First-principles data

Calculations on a (100)-oriented Cu<sub>2</sub>InGaSe<sub>2</sub>Te<sub>2</sub> surface (space group No. 5) (8.8 Å thick) with HSE06 hybrid DFT yield a theoretical energy band gap of 1.65 eV.